First-principles data

PBE predicts that the (11-20) surface of wurtzite ZnS (space group P63mc) (3.8 Å film) has a calculated smallest direct gap of 3.112 eV. In the lab, bulk ZnS (2H, P63mc) shows a band gap of 3.91 eV (2 K, gap at Gamma).

PBE gives the (100) surface plane of La₂SnS₅ (space group No. 55) (7.9-Å-thick slab) a surface energy of 0.3 J/m².

PBE gives the (101̄0) surface plane of δ′-NbN (7.8-Å-thick slab) a work function of 3.6 eV. In the lab, NbN (phase not stated) shows a work function of 3.92 eV.

PBEsol predicts that Li₄H₈O₄Br₃Cl (space group No. 6) has a mean electronic relative permittivity of 2.985 and a long-wavelength refractive index (mean over directions) of 1.728.

PBE+D3(BJ) predicts that Pt₂Se₃Te (space group No. 156) has a density of states within about 0.2 eV of the Fermi level of 0.298 states/eV per atom.

MEAM (force field) predicts that the (110) surface plane of CoAl₇ (space group No. 10) (4.8-Å-thick slab) has a surface energy of 0.6 J/m².

PBE predicts that MgCd₂Ag₃ (space group No. 164) has a volume of 19 Å³ per atom.

PBEsol predicts that the (001) surface plane of TaNb₄N₅ (space group No. 87) (4.3-Å-thick slab) has a surface energy of 1.3 J/m².

PBE+D3(BJ) gives an ultrathin sheet of BiSbSeTe₂ (space group No. 160) (N = 3 layers) a mean distance to the nearest neighbour of 3.014 Å, a height between the outermost atoms of 26.88 Å and a mean spacing of the layers of 9.871 Å.

r2SCAN gives the (110) surface plane of AlSb (15.2-Å-thick slab) an electron affinity of 4.3 eV. As measured, it has an electron affinity of 3.65 eV (single crystal, (110) face, photoelectric threshold minus gap).

r2SCAN predicts that InZnSiN₃ (space group No. 9) has a hole mass (harmonic mean over directions) of 0.813 m_e.

PBE+D3(BJ) predicts that the (0001) surface plane of Li₃Bi (space group No. 194) (8.5-Å-thick slab) has a calculated smallest direct gap of 1.027 eV.

AM05 predicts that Cs₃TlPb₄Br₁₂ (space group No. 6) has an electron effective mass of 0.61 electron masses.

MACE-MPA-0 (machine-learned potential) predicts that Ga at the Si position in B20 RuSi (substituted fraction x = 1/16) has a substitution energy of 0.7 eV.

PBEsol gives the (101̄1) surface plane of As₃P (space group No. 166) (5.4-Å-thick slab) a mean distance to the nearest neighbour of 2.369 Å, a distance between the film's outermost nuclei of 2.441 Å and a shortest distance between two atoms of 2.341 Å.

PBEsol gives neutral O at an interstitial site in Si₃C (space group No. 156) (36-atom simulation cell) a largest shift of a host atom of 0.539 Å.